DFT results

1. Al₃GaP₄ (#215), lanthanum dopant on an aluminum site (LaAl), chemically ordered alloy: DFT-r2SCAN (remark: this charge state isn't settled) distance from the La atom to its nearest neighbour, P (charge +1) 2.73 Å, displacement of the La atom from the lattice site (charge +1) 0.59 Å